Relaxed structures from a DFT study of P on C's site at the C core of the basal 30° Shockley partial in SiC (P63mc)

They can include metastable forms and reference structures, such as a clean host or a free molecule. Learned potentials proposed many of the starting structures, and made any amorphous part.

The defect in the dipole's cell (C447PSi448, charge -1), relaxed in r2SCAN:
896
Lattice="19.1785 -20.1684 -0.681 18.2296 20.1684 0.7312 0 0 12.3107" pbc="T T T"
C 19.06 -2.835 0.15
Si 20.823 -2.2 0.128
C 15.406 -0.332 0.068
Si 11.787 0.268 0.094
C 17.261 -17.957 0.197
Si 20.825 -17.332 0.203
C 20.901 -5.354 0.239
Si 19.109 -4.729 0.223
C 13.735 -2.857 0.247
C 24.436 -2.801 0.183
Si 15.487 -2.22 0.175
Si 26.21 -2.138 0.197
C 15.547 -15.435 0.288
C 20.879 -15.44 0.255
Si 19.107 -14.808 0.264
C 19.137 -12.913 0.293
C 24.496 -12.922 0.319
Si 15.582 -12.287 0.324
Si 20.922 -12.289 0.295
C 15.592 -10.404 0.322
C 20.931 -10.397 0.304
Si 17.368 -9.771 0.301
Si 22.713 -9.762 0.326
C 12.033 -7.89 0.35
C 17.362 -7.879 0.281
C 22.707 -7.861 0.319
Si 15.581 -7.258 0.293
Si 20.92 -7.244 0.283
C 15.563 -5.374 0.261
Si 13.779 -4.748 0.298
Si 24.475 -4.697 0.278
C 13.803 -12.904 0.364
C 10.257 -10.391 0.425
C 26.286 -10.403 0.389
Si 12.036 -9.771 0.372
Si 10.254 -7.274 0.41
Si 26.285 -7.213 0.394
C 10.252 -5.402 0.414
C 26.282 -5.3 0.36
Si 10.229 -2.25 0.426
C 10.221 -0.468 0.396
Si 28.07 -9.77 0.455
C 28.066 -7.856 0.48
Si 8.48 -4.772 0.505
Si 29.894 -4.7 0.546
C 31.671 -5.351 0.599
C 8.476 -2.902 0.565
C 29.937 -2.802 0.605
C 3.214 -2.843 0.672
Si 4.997 -2.217 0.661
Si 31.75 -2.192 0.692
Si 8.659 0.255 0.747
C 5.058 -0.324 0.768
C 31.874 -0.298 0.84
Si 3.313 0.313 0.788
Si 35.411 0.321 0.844
Si 30.139 0.344 0.912
C 3.412 2.205 0.885
C 8.813 2.143 1.025
C 30.199 2.242 1.027
Si 7.035 2.796 0.958
Si 33.733 2.845 0.965
C 7.076 4.695 1.008
Si 5.295 5.342 0.973
Si 7.109 7.859 1.047
Si 28.479 2.972 1.143
Si 10.696 5.293 1.133
Si 32.014 5.375 1.07
C 10.69 7.212 1.131
C 28.489 4.827 1.163
Si 26.709 5.422 1.241
C 26.708 7.298 1.232
Si 12.472 7.853 1.211
Si 28.487 7.906 1.172
C 12.464 9.755 1.22
Si 24.926 10.401 1.229
C 24.927 12.28 1.225
C 25.002 2.253 1.315
C 12.5 4.685 1.262
C 23.185 4.754 1.321
Si 16.08 5.35 1.327
Si 21.406 5.374 1.341
C 16.055 7.248 1.285
C 21.385 7.266 1.31
Si 17.829 7.877 1.305
Si 23.154 7.898 1.285
C 17.818 9.766 1.294
C 23.149 9.777 1.267
Si 14.248 10.389 1.264
Si 19.596 10.4 1.294
C 14.252 12.291 1.285
C 19.601 12.293 1.303
Si 12.471 12.922 1.251
Si 17.826 12.915 1.312
Si 23.158 12.912 1.272
C 17.848 14.805 1.344
C 23.172 14.794 1.305
Si 16.078 15.438 1.343
Si 21.408 15.434 1.342
Si 25.078 0.353 1.436
C 14.352 2.189 1.418
C 19.715 2.216 1.425
Si 12.522 2.778 1.351
Si 17.925 2.837 1.423
Si 23.227 2.866 1.37
C 17.87 4.727 1.357
C 16.125 17.333 1.405
Si 17.915 17.964 1.424
C 23.35 -0.298 1.523
Si 19.816 0.32 1.527
C 17.988 19.859 1.505
C 18.071 -0.322 1.563
Si 14.483 0.29 1.595
C 19.92 -17.958 1.728
Si 18.159 -17.329 1.744
C 16.4 -2.848 1.714
C 21.737 -2.824 1.689
Si 18.155 -2.211 1.674
Si 23.505 -2.182 1.686
C 12.744 -0.356 1.68
C 18.209 -15.439 1.797
Si 16.442 -14.805 1.826
Si 21.786 -14.813 1.804
C 21.814 -12.914 1.832
Si 18.249 -12.29 1.836
C 18.259 -10.402 1.839
Si 20.038 -9.768 1.839
C 14.699 -7.887 1.842
C 20.032 -7.872 1.823
Si 18.249 -7.253 1.813
C 18.23 -5.366 1.773
C 23.585 -5.335 1.818
Si 16.444 -4.739 1.782
Si 21.786 -4.719 1.772
C 27.207 -2.722 1.817
Si 12.839 -2.234 1.796
C 16.468 -12.913 1.854
Si 12.922 -12.275 1.912
Si 23.603 -12.294 1.856
C 12.928 -10.399 1.903
C 23.608 -10.396 1.872
Si 14.703 -9.773 1.864
Si 25.393 -9.762 1.918
C 25.388 -7.849 1.923
Si 12.919 -7.27 1.877
Si 23.599 -7.231 1.862
C 12.908 -5.394 1.856
Si 11.129 -4.77 1.946
Si 27.191 -4.656 1.905
Si 9.364 -9.772 1.971
C 9.362 -7.898 1.954
Si 7.589 -7.272 2.023
Si 28.965 -7.225 2.037
C 7.594 -5.401 2.05
C 11.1 -2.892 1.963
C 28.975 -5.319 2.053
Si 5.836 -4.746 2.112
Si 7.645 -2.242 2.143
Si 29.05 -2.16 2.145
Si 32.578 -4.723 2.163
C 5.86 -2.857 2.179
C 32.627 -2.826 2.23
Si 2.343 -2.207 2.224
Si 34.425 -2.202 2.27
C 7.732 -0.353 2.276
C 2.408 -0.312 2.306
Si 0.657 0.319 2.324
Si 5.985 0.292 2.32
Si 27.635 0.551 2.348
C 34.51 -0.306 2.37
Si 32.755 0.329 2.405
Si 4.332 2.824 2.444
C 29.272 -0.294 2.456
C 6.103 2.184 2.465
C 32.839 2.219 2.498
C 4.384 4.718 2.497
Si 9.772 2.72 2.633
Si 31.088 2.861 2.568
C 9.79 4.646 2.639
C 31.121 4.75 2.615
Si 7.998 5.306 2.57
C 8.006 7.222 2.592
C 27.62 2.369 2.706
Si 29.368 5.419 2.694
C 29.375 7.295 2.702
Si 9.792 7.846 2.66
C 9.786 9.754 2.684
Si 11.568 10.391 2.749
Si 25.853 2.919 2.825
C 25.827 4.791 2.798
Si 13.396 5.326 2.801
Si 24.055 5.398 2.845
C 13.377 7.231 2.764
C 24.043 7.283 2.821
Si 15.154 7.865 2.812
Si 20.494 7.886 2.846
Si 25.817 7.905 2.777
C 15.144 9.76 2.809
C 20.486 9.771 2.831
C 25.815 9.778 2.759
Si 16.925 10.394 2.831
Si 22.262 10.405 2.811
C 11.568 12.3 2.775
C 16.93 12.291 2.845
C 22.266 12.292 2.813
Si 15.151 12.915 2.834
Si 20.494 12.917 2.842
C 11.607 2.13 2.888
C 22.364 2.23 2.928
Si 15.246 2.822 2.943
Si 20.584 2.849 2.949
C 15.196 4.715 2.866
C 20.532 4.737 2.892
Si 18.749 5.362 2.888
C 18.723 7.257 2.85
C 15.174 14.807 2.866
C 20.513 14.802 2.875
Si 18.746 15.437 2.892
C 26.057 -0.247 2.991
Si 22.455 0.335 3.042
C 17.052 2.207 2.971
C 18.788 17.33 2.951
C 15.443 -0.336 3.121
C 20.713 -0.312 3.084
Si 17.173 0.311 3.082
C 19.061 -2.836 3.226
Si 15.506 -2.224 3.245
Si 20.822 -2.199 3.206
Si 11.788 0.232 3.236
C 17.26 -17.956 3.273
Si 20.826 -17.332 3.28
C 20.88 -15.441 3.333
Si 19.108 -14.809 3.341
C 15.573 -5.382 3.337
C 20.901 -5.355 3.317
Si 19.11 -4.73 3.3
C 13.765 -2.877 3.315
C 24.451 -2.788 3.26
Si 26.237 -2.118 3.281
C 15.547 -15.434 3.364
C 13.804 -12.905 3.44
C 19.137 -12.913 3.37
C 24.497 -12.924 3.397
Si 15.583 -12.289 3.401
Si 20.923 -12.29 3.372
C 15.593 -10.407 3.397
C 20.931 -10.398 3.381
Si 12.036 -9.777 3.448
Si 17.369 -9.773 3.378
Si 22.713 -9.764 3.404
C 12.034 -7.899 3.427
C 17.366 -7.882 3.357
C 22.707 -7.863 3.396
Si 15.586 -7.264 3.37
Si 20.92 -7.245 3.361
C 26.284 -5.3 3.436
Si 13.792 -4.762 3.371
Si 24.481 -4.691 3.355
C 10.256 -10.392 3.502
C 26.287 -10.405 3.467
Si 28.07 -9.771 3.533
Si 10.251 -7.292 3.482
Si 26.286 -7.213 3.471
C 10.247 -5.431 3.486
C 28.067 -7.857 3.557
Si 8.479 -4.787 3.586
Si 29.892 -4.701 3.628
Si 10.241 -2.326 3.576
C 31.67 -5.351 3.678
C 8.475 -2.917 3.656
C 3.209 -2.844 3.748
C 29.933 -2.804 3.695
Si 4.991 -2.217 3.736
Si 31.744 -2.188 3.777
C 5.052 -0.324 3.829
C 31.855 -0.294 3.936
Si 8.582 0.247 3.884
Si 3.31 0.312 3.856
Si 35.412 0.321 3.919
Si 30.099 0.352 4.007
C 3.413 2.204 3.962
Si 7.032 2.795 4.041
Si 33.733 2.846 4.041
C 10.228 -0.519 4.137
C 8.81 2.132 4.108
C 30.202 2.24 4.111
C 7.078 4.693 4.087
Si 5.297 5.34 4.052
Si 32.014 5.375 4.147
Si 7.11 7.856 4.125
Si 28.473 2.928 4.23
C 28.484 4.803 4.245
Si 10.699 5.289 4.206
C 10.691 7.209 4.208
Si 28.486 7.906 4.249
C 12.506 4.685 4.33
Si 26.711 5.416 4.319
C 26.708 7.294 4.309
Si 12.473 7.851 4.286
C 12.464 9.754 4.296
C 23.149 9.777 4.344
Si 14.248 10.389 4.342
Si 24.926 10.402 4.305
C 24.927 12.282 4.301
Si 12.471 12.921 4.329
Si 23.158 12.912 4.348
C 25.001 2.262 4.39
Si 12.54 2.785 4.415
Si 23.228 2.866 4.446
C 17.871 4.727 4.434
C 23.184 4.754 4.399
Si 16.081 5.349 4.402
Si 21.406 5.374 4.419
C 16.055 7.247 4.362
C 21.385 7.266 4.387
Si 17.829 7.876 4.383
Si 23.154 7.898 4.362
C 17.818 9.766 4.372
Si 19.596 10.4 4.372
C 14.251 12.291 4.362
C 19.601 12.292 4.38
Si 17.826 12.915 4.389
C 17.848 14.804 4.421
C 23.17 14.792 4.38
Si 16.078 15.437 4.42
Si 21.407 15.433 4.419
Si 25.116 0.37 4.498
C 14.37 2.189 4.486
C 19.717 2.216 4.502
Si 17.928 2.837 4.498
C 16.125 17.332 4.481
Si 17.914 17.964 4.5
C 18.077 -0.322 4.64
C 23.369 -0.289 4.585
Si 14.554 0.291 4.635
Si 19.818 0.32 4.606
C 17.986 19.859 4.579
C 12.864 -0.373 4.704
C 19.918 -17.958 4.804
Si 18.157 -17.328 4.821
Si 21.787 -4.717 4.849
C 16.407 -2.85 4.792
C 21.739 -2.821 4.765
Si 18.16 -2.21 4.752
Si 23.509 -2.174 4.759
C 18.208 -15.439 4.875
Si 16.441 -14.805 4.904
Si 21.785 -14.812 4.882
C 16.467 -12.913 4.932
C 21.814 -12.913 4.91
Si 18.248 -12.29 4.913
Si 23.605 -12.296 4.934
C 18.259 -10.403 4.917
Si 14.708 -9.78 4.942
Si 20.038 -9.768 4.916
C 14.71 -7.899 4.919
C 20.033 -7.873 4.901
Si 18.25 -7.254 4.89
Si 23.599 -7.231 4.938
C 12.935 -5.43 4.931
C 18.233 -5.367 4.851
C 23.586 -5.335 4.893
Si 16.448 -4.742 4.859
C 27.198 -2.732 4.898
Si 12.883 -2.267 4.855
Si 12.923 -12.276 4.99
C 12.929 -10.401 4.981
C 23.609 -10.397 4.95
Si 9.363 -9.776 5.05
Si 25.394 -9.762 4.995
C 9.36 -7.904 5.033
C 25.389 -7.848 5
Si 12.932 -7.292 4.953
Si 11.158 -4.846 5.003
Si 27.189 -4.659 4.983
C 11.176 -3.022 4.999
Si 7.588 -7.275 5.102
Si 28.964 -7.227 5.115
C 7.591 -5.403 5.13
C 28.973 -5.323 5.132
Si 5.828 -4.752 5.19
Si 32.58 -4.725 5.239
Si 7.608 -2.242 5.218
Si 29.021 -2.149 5.224
C 5.84 -2.868 5.256
C 32.632 -2.829 5.306
Si 2.338 -2.208 5.3
Si 34.428 -2.202 5.347
C 7.625 -0.361 5.358
C 2.401 -0.312 5.377
C 34.518 -0.307 5.445
Si 0.652 0.319 5.399
Si 5.931 0.295 5.401
C 29.16 -0.263 5.517
Si 32.768 0.33 5.474
C 6.093 2.184 5.544
Si 4.327 2.827 5.523
C 32.842 2.22 5.576
Si 31.092 2.863 5.642
C 4.383 4.72 5.575
Si 8.003 5.301 5.648
Si 9.797 2.717 5.707
C 9.798 4.643 5.716
C 31.123 4.751 5.692
C 8.008 7.218 5.67
Si 9.793 7.844 5.737
C 27.591 2.373 5.779
Si 29.369 5.421 5.764
C 13.377 7.233 5.839
C 29.376 7.296 5.777
C 9.786 9.754 5.761
C 25.814 9.775 5.836
Si 11.568 10.39 5.826
C 10.272 -0.527 5.854
Si 25.838 2.929 5.9
C 15.198 4.716 5.943
C 25.822 4.798 5.878
Si 13.399 5.33 5.874
Si 24.051 5.401 5.922
C 18.723 7.256 5.928
C 24.041 7.284 5.899
Si 15.155 7.866 5.889
Si 20.494 7.885 5.924
Si 25.816 7.904 5.854
C 15.144 9.76 5.886
C 20.486 9.771 5.909
Si 16.925 10.394 5.909
Si 22.262 10.404 5.888
C 11.568 12.299 5.853
C 16.93 12.291 5.923
C 22.265 12.291 5.89
Si 15.151 12.914 5.911
Si 20.494 12.916 5.92
C 15.176 14.806 5.943
C 25.95 -0.285 6.047
C 11.654 2.152 5.955
C 17.055 2.208 6.047
C 22.367 2.23 6.006
Si 15.253 2.825 6.016
Si 20.585 2.848 6.027
C 20.532 4.737 5.97
Si 18.749 5.361 5.966
C 20.511 14.801 5.952
Si 18.745 15.436 5.97
C 18.784 17.33 6.028
Si 22.465 0.336 6.113
Si 27.59 0.554 6.143
C 15.456 -0.336 6.196
C 20.719 -0.311 6.163
Si 11.902 0.257 6.159
Si 17.183 0.311 6.162
C 19.062 -2.835 6.307
C 24.435 -2.801 6.339
Si 15.516 -2.224 6.323
Si 20.824 -2.199 6.284
C 17.26 -17.956 6.352
Si 20.821 -17.329 6.357
C 15.546 -15.435 6.443
C 20.877 -15.439 6.41
Si 19.106 -14.807 6.419
C 19.136 -12.912 6.448
Si 20.922 -12.289 6.449
C 17.368 -7.883 6.436
Si 15.589 -7.266 6.448
Si 20.92 -7.245 6.438
C 15.577 -5.383 6.415
C 20.902 -5.354 6.395
Si 13.797 -4.769 6.447
Si 19.11 -4.729 6.379
Si 24.475 -4.697 6.433
C 13.774 -2.878 6.396
Si 26.21 -2.138 6.352
C 13.803 -12.905 6.519
C 24.5 -12.927 6.475
Si 15.583 -12.29 6.48
C 15.594 -10.408 6.477
C 20.931 -10.397 6.459
C 26.287 -10.405 6.544
Si 12.037 -9.779 6.527
Si 17.37 -9.774 6.456
Si 22.713 -9.763 6.481
C 12.036 -7.903 6.505
C 22.708 -7.861 6.474
Si 26.285 -7.213 6.55
C 26.281 -5.3 6.515
Si 10.273 -2.329 6.48
C 10.256 -10.394 6.581
Si 28.07 -9.771 6.61
C 28.066 -7.857 6.635
Si 10.25 -7.3 6.561
C 10.248 -5.442 6.556
Si 8.484 -4.78 6.658
Si 29.894 -4.7 6.701
C 8.492 -2.897 6.715
C 31.671 -5.351 6.755
C 3.201 -2.847 6.826
C 29.937 -2.802 6.761
Si 4.977 -2.219 6.812
Si 31.75 -2.192 6.848
C 5.011 -0.326 6.903
Si 8.722 0.194 6.858
Si 3.286 0.315 6.933
C 31.875 -0.298 6.995
Si 35.41 0.321 6.999
C 3.404 2.207 7.038
Si 30.139 0.344 7.067
Si 7.048 2.77 7.113
Si 33.732 2.846 7.12
Si 5.301 5.334 7.129
C 8.85 2.101 7.178
C 30.199 2.242 7.182
C 7.088 4.678 7.164
Si 32.013 5.374 7.226
Si 7.112 7.857 7.202
Si 28.479 2.972 7.298
C 28.489 4.827 7.319
Si 10.7 5.292 7.285
C 10.691 7.211 7.285
Si 28.486 7.904 7.328
C 12.511 4.7 7.407
Si 26.709 5.421 7.396
C 16.054 7.247 7.44
C 26.707 7.297 7.387
Si 12.473 7.851 7.364
Si 23.153 7.898 7.44
C 12.464 9.754 7.374
C 17.818 9.766 7.45
C 23.148 9.776 7.422
Si 14.248 10.389 7.419
Si 19.596 10.4 7.45
Si 24.925 10.399 7.383
C 14.252 12.291 7.44
C 24.926 12.278 7.378
Si 12.471 12.921 7.406
Si 23.156 12.909 7.426
C 25.001 2.253 7.471
Si 12.557 2.81 7.488
Si 23.227 2.866 7.527
C 17.87 4.727 7.512
C 23.184 4.753 7.477
Si 16.079 5.35 7.482
Si 21.406 5.373 7.498
C 21.384 7.265 7.465
Si 17.828 7.876 7.461
C 19.601 12.292 7.458
Si 17.826 12.915 7.467
C 17.848 14.804 7.499
C 23.166 14.789 7.458
Si 16.077 15.438 7.498
Si 21.403 15.431 7.496
Si 25.077 0.353 7.593
C 14.374 2.193 7.561
C 19.716 2.216 7.581
Si 17.926 2.837 7.578
C 16.124 17.333 7.56
Si 17.913 17.964 7.579
C 12.824 -0.359 7.74
C 18.071 -0.32 7.725
C 23.349 -0.297 7.681
Si 14.546 0.295 7.695
Si 19.816 0.321 7.687
C 17.986 19.859 7.659
C 21.736 -2.823 7.847
Si 18.158 -2.209 7.833
Si 23.505 -2.182 7.843
C 19.917 -17.957 7.883
Si 18.157 -17.328 7.899
C 18.231 -5.366 7.93
Si 16.446 -4.739 7.939
Si 21.785 -4.718 7.928
C 16.403 -2.846 7.876
Si 12.871 -2.255 7.922
C 18.207 -15.438 7.952
Si 16.441 -14.805 7.982
Si 21.783 -14.811 7.958
C 16.467 -12.913 8.011
C 21.813 -12.912 7.987
Si 18.248 -12.289 7.991
Si 23.603 -12.293 8.01
C 18.259 -10.402 7.995
C 23.608 -10.395 8.026
Si 14.707 -9.778 8.02
Si 20.038 -9.768 7.994
C 14.707 -7.894 7.996
C 20.033 -7.872 7.979
Si 12.928 -7.285 8.03
Si 18.25 -7.253 7.969
Si 23.599 -7.231 8.017
C 12.928 -5.416 8.007
C 23.584 -5.335 7.974
C 11.149 -2.963 8.022
C 27.207 -2.722 7.972
Si 12.922 -12.276 8.069
C 12.929 -10.4 8.06
Si 9.364 -9.774 8.13
Si 25.393 -9.761 8.072
C 9.362 -7.9 8.115
C 25.388 -7.848 8.078
Si 11.154 -4.822 8.055
Si 27.191 -4.656 8.06
Si 7.587 -7.278 8.176
Si 28.965 -7.226 8.192
C 7.588 -5.407 8.198
C 28.975 -5.319 8.208
Si 5.827 -4.752 8.263
Si 32.579 -4.723 8.318
C 5.842 -2.867 8.325
Si 7.614 -2.243 8.286
Si 29.05 -2.16 8.301
C 32.627 -2.826 8.386
Si 2.338 -2.207 8.38
Si 34.425 -2.202 8.426
C 7.613 -0.354 8.382
Si 5.913 0.297 8.445
C 2.398 -0.312 8.462
C 34.511 -0.306 8.526
Si 0.651 0.32 8.48
Si 27.635 0.551 8.504
C 29.272 -0.294 8.612
Si 32.756 0.329 8.561
C 6.09 2.188 8.616
Si 4.323 2.83 8.595
C 32.839 2.219 8.654
Si 31.088 2.861 8.723
C 4.38 4.722 8.651
Si 8.002 5.305 8.724
C 8.008 7.221 8.746
Si 9.794 2.717 8.786
C 9.798 4.645 8.794
C 31.122 4.75 8.771
Si 9.793 7.847 8.814
C 9.787 9.755 8.839
C 27.62 2.369 8.862
Si 29.368 5.419 8.85
C 13.377 7.236 8.919
C 29.375 7.295 8.859
Si 25.817 7.905 8.933
C 25.814 9.777 8.914
Si 11.569 10.391 8.904
C 11.569 12.3 8.93
P 10.132 -0.42 8.988
C 11.681 2.2 9.039
Si 25.853 2.919 8.981
C 15.195 4.716 9.023
C 20.53 4.737 9.048
C 25.827 4.791 8.954
Si 13.397 5.334 8.959
Si 18.747 5.361 9.045
Si 24.055 5.398 9
C 18.722 7.256 9.006
C 24.043 7.282 8.977
Si 15.155 7.867 8.968
Si 20.494 7.885 9.002
C 15.144 9.76 8.964
C 20.485 9.771 8.987
Si 16.925 10.395 8.986
Si 22.261 10.404 8.967
C 16.93 12.291 9.001
C 22.266 12.291 8.969
Si 15.151 12.915 8.989
Si 20.494 12.916 8.998
C 15.175 14.807 9.021
C 20.512 14.801 9.031
Si 18.745 15.436 9.048
C 26.057 -0.247 9.146
C 17.049 2.207 9.128
C 22.362 2.23 9.085
Si 15.248 2.824 9.101
Si 20.582 2.848 9.106
C 18.784 17.329 9.107
C 20.709 -0.311 9.245
Si 17.16 0.311 9.244
Si 22.453 0.335 9.2
C 15.414 -0.328 9.285
Si 12.059 0.347 9.281
C 17.26 -17.956 9.429
Si 20.823 -17.33 9.435
C 19.058 -2.834 9.387
C 24.452 -2.788 9.415
Si 15.497 -2.219 9.404
Si 20.82 -2.199 9.364
Si 26.238 -2.118 9.436
C 15.547 -15.434 9.52
C 20.878 -15.439 9.487
Si 19.106 -14.808 9.496
C 19.136 -12.912 9.526
Si 20.922 -12.288 9.527
C 20.931 -10.397 9.537
Si 17.369 -9.772 9.534
C 17.364 -7.88 9.514
Si 15.584 -7.26 9.526
Si 20.919 -7.244 9.517
C 15.567 -5.376 9.494
C 20.9 -5.354 9.474
Si 13.785 -4.756 9.528
Si 19.108 -4.729 9.458
Si 24.481 -4.691 9.51
C 13.748 -2.862 9.475
C 13.804 -12.904 9.597
C 24.494 -12.918 9.552
Si 15.583 -12.288 9.558
C 15.593 -10.405 9.556
C 26.287 -10.403 9.621
Si 12.036 -9.773 9.605
Si 22.713 -9.763 9.559
C 12.035 -7.894 9.583
C 22.706 -7.862 9.552
Si 10.254 -7.281 9.638
Si 26.286 -7.213 9.626
C 10.252 -5.407 9.634
C 26.284 -5.3 9.591
Si 10.236 -2.471 9.602
C 10.256 -10.39 9.66
Si 28.07 -9.77 9.687
C 28.067 -7.856 9.712
Si 8.462 -4.801 9.736
C 31.67 -5.351 9.833
Si 29.892 -4.701 9.783
C 8.453 -2.936 9.792
C 3.207 -2.844 9.904
C 29.933 -2.804 9.851
Si 4.987 -2.217 9.89
Si 31.745 -2.188 9.933
C 5.035 -0.323 9.985
Si 3.298 0.315 10.013
Si 8.441 0.341 10.021
C 31.855 -0.294 10.091
Si 35.413 0.321 10.077
C 3.408 2.207 10.115
Si 30.099 0.352 10.162
Si 7.011 2.825 10.193
Si 33.733 2.846 10.197
C 7.069 4.711 10.24
Si 5.289 5.35 10.206
C 8.792 2.179 10.266
C 30.202 2.24 10.266
Si 32.015 5.375 10.303
Si 7.109 7.859 10.279
Si 28.473 2.929 10.385
C 28.484 4.803 10.401
Si 10.698 5.297 10.366
C 10.69 7.215 10.363
Si 12.473 7.852 10.444
Si 28.486 7.908 10.406
C 25.001 2.262 10.545
C 12.508 4.708 10.497
Si 26.711 5.416 10.474
C 16.053 7.247 10.519
C 21.385 7.266 10.543
C 26.709 7.295 10.465
Si 17.828 7.876 10.539
Si 23.154 7.898 10.517
C 12.464 9.754 10.453
C 17.818 9.766 10.527
C 23.149 9.777 10.5
Si 14.248 10.389 10.497
Si 19.596 10.4 10.528
Si 24.926 10.402 10.461
C 14.252 12.291 10.518
C 19.601 12.292 10.536
C 24.928 12.282 10.457
Si 12.471 12.922 10.484
Si 17.826 12.915 10.545
Si 23.157 12.911 10.505
C 23.17 14.792 10.536
C 14.365 2.197 10.649
Si 12.547 2.821 10.596
Si 23.228 2.867 10.601
C 17.868 4.726 10.591
C 23.184 4.755 10.554
Si 16.077 5.349 10.562
Si 21.406 5.374 10.574
C 17.848 14.804 10.578
Si 16.078 15.438 10.576
Si 21.406 15.433 10.574
C 16.125 17.333 10.637
C 23.369 -0.289 10.74
Si 25.117 0.37 10.653
C 19.712 2.216 10.66
Si 17.922 2.836 10.658
Si 17.915 17.964 10.657
C 17.989 19.859 10.739
C 18.057 -0.32 10.804
Si 14.515 0.299 10.823
Si 19.807 0.32 10.766
C 21.74 -2.821 10.921
Si 18.149 -2.209 10.912
Si 23.509 -2.174 10.915
C 12.784 -0.342 10.893
C 19.92 -17.958 10.961
Si 18.158 -17.329 10.978
C 18.208 -15.439 11.03
Si 21.782 -14.81 11.037
Si 18.247 -7.252 11.047
C 18.226 -5.364 11.008
C 23.585 -5.335 11.048
Si 16.439 -4.736 11.017
Si 21.787 -4.717 11.004
C 16.391 -2.843 10.954
Si 12.845 -2.234 11.011
Si 16.441 -14.805 11.06
C 16.467 -12.913 11.089
C 21.812 -12.912 11.065
Si 12.923 -12.273 11.146
Si 18.248 -12.289 11.069
Si 23.602 -12.291 11.089
C 12.928 -10.397 11.137
C 18.259 -10.401 11.073
C 23.608 -10.394 11.106
Si 14.704 -9.773 11.097
Si 20.038 -9.767 11.072
C 14.701 -7.887 11.074
C 20.031 -7.871 11.057
Si 12.922 -7.272 11.109
Si 23.599 -7.231 11.093
C 12.914 -5.398 11.088
Si 27.189 -4.659 11.138
C 27.198 -2.732 11.053
Si 9.366 -9.768 11.207
Si 25.393 -9.761 11.15
C 9.365 -7.889 11.192
C 25.389 -7.848 11.155
Si 11.139 -4.789 11.168
C 11.117 -2.919 11.161
Si 7.587 -7.276 11.259
Si 28.965 -7.227 11.27
C 7.59 -5.407 11.287
C 28.973 -5.323 11.287
Si 5.831 -4.749 11.344
Si 32.58 -4.724 11.395
C 5.851 -2.861 11.406
Si 7.627 -2.241 11.373
Si 29.021 -2.149 11.38
C 32.632 -2.829 11.462
Si 2.344 -2.207 11.459
Si 34.428 -2.202 11.503
C 7.64 -0.353 11.518
C 2.411 -0.312 11.544
Si 5.927 0.301 11.547
C 34.519 -0.307 11.601
Si 0.658 0.319 11.56
Si 32.768 0.33 11.63
C 29.16 -0.263 11.672
C 6.088 2.193 11.695
C 32.843 2.22 11.731
Si 4.322 2.831 11.676
C 4.379 4.724 11.729
Si 31.092 2.863 11.797
C 31.123 4.751 11.848
Si 7.997 5.312 11.804
C 8.005 7.226 11.825
C 27.591 2.373 11.934
Si 9.781 2.732 11.873
C 9.79 4.656 11.871
Si 29.37 5.422 11.919
C 29.376 7.297 11.933
Si 9.792 7.848 11.893
C 9.786 9.756 11.917
C 25.822 4.799 12.033
Si 13.395 5.333 12.044
C 13.376 7.236 12.001
Si 15.155 7.867 12.047
Si 25.818 7.907 12.01
C 15.144 9.76 12.042
C 25.816 9.78 11.992
Si 11.569 10.391 11.982
Si 22.262 10.404 12.044
C 11.568 12.3 12.008
C 22.266 12.292 12.047
C 11.627 2.167 12.11
Si 25.838 2.93 12.055
C 15.193 4.716 12.104
C 20.532 4.737 12.125
Si 18.748 5.362 12.121
Si 24.052 5.402 12.077
C 18.723 7.256 12.083
C 24.042 7.285 12.054
Si 20.494 7.886 12.08
C 20.486 9.771 12.065
Si 16.925 10.395 12.064
C 16.93 12.291 12.079
Si 15.151 12.914 12.067
Si 20.494 12.917 12.076
C 15.176 14.806 12.099
C 20.513 14.802 12.109
Si 18.746 15.437 12.126
C 25.951 -0.285 12.202
C 17.045 2.207 12.209
C 22.366 2.23 12.161
Si 15.242 2.823 12.187
Si 20.584 2.848 12.183
C 18.788 17.331 12.186
C 20.718 -0.312 12.316
Si 17.153 0.31 12.329
Si 22.464 0.336 12.267
Si 27.591 0.555 12.298
